{"formula": "Ni2TaAl", "sg": "Fm-3m", "xc": "DFT (PBEsol)", "modulus of rigidity [GPa]": 62, "modulus of elasticity [GPa]": 170}
{"formula": "Ba6ZrO8", "sg": "Fm-3m", "xc": "r2SCAN meta-GGA", "modulus of rigidity [GPa]": 41, "modulus of elasticity [GPa]": 106}
{"formula": "Ba5SrO6", "sg": "C2/m", "xc": "r2SCAN meta-GGA", "modulus of rigidity [GPa]": 39, "modulus of elasticity [GPa]": 101}
{"formula": "MnCo2Al4", "sg": "I4/mmm", "xc": "r2SCAN meta-GGA", "modulus of rigidity [GPa]": 89, "modulus of elasticity [GPa]": 217}
{"formula": "MnRh4In3", "sg": "Im-3m", "xc": "r2SCAN meta-GGA", "modulus of rigidity [GPa]": 78, "modulus of elasticity [GPa]": 204}
{"formula": "Cs4IrO4", "sg": "C2/m", "xc": "r2SCAN meta-GGA", "modulus of rigidity [GPa]": 12, "modulus of elasticity [GPa]": 32}
{"formula": "Ho6NpO12", "sg": "R-3", "xc": "r2SCAN meta-GGA", "modulus of rigidity [GPa]": 66, "modulus of elasticity [GPa]": 173}
{"formula": "NaCu4As2", "sg": "R-3m", "xc": "r2SCAN+rVV10", "modulus of rigidity [GPa]": 23, "modulus of elasticity [GPa]": 63}
{"formula": "ZnGa2GeN4", "sg": "I-42m", "xc": "r2SCAN meta-GGA", "modulus of rigidity [GPa]": 108, "modulus of elasticity [GPa]": 273}
{"formula": "AgGeAs", "sg": "C2", "xc": "r2SCAN+rVV10", "modulus of rigidity [GPa]": 26, "modulus of elasticity [GPa]": 68}
{"formula": "MgCu2-type SrPt2", "xc": "r2SCAN meta-GGA", "modulus of rigidity [GPa]": 55, "modulus of elasticity [GPa]": 145}
{"formula": "Sc2BiSe", "sg": "P6_3/mmc", "xc": "r2SCAN+rVV10", "modulus of rigidity [GPa]": 48, "modulus of elasticity [GPa]": 118}
{"formula": "La6BO6N3", "sg": "Cmc2_1", "xc": "r2SCAN meta-GGA", "modulus of rigidity [GPa]": 57, "modulus of elasticity [GPa]": 150}
{"formula": "Sr7GeN6", "sg": "Pbcn", "xc": "r2SCAN meta-GGA", "modulus of rigidity [GPa]": 42, "modulus of elasticity [GPa]": 105}
{"formula": "Li4Mo3O8", "sg": "C2", "xc": "r2SCAN+U", "modulus of rigidity [GPa]": 29, "modulus of elasticity [GPa]": 78}
{"formula": "Li2NiTi4O4(PO4)4", "sg": "P-1", "xc": "r2SCAN+U", "modulus of rigidity [GPa]": 66, "modulus of elasticity [GPa]": 166}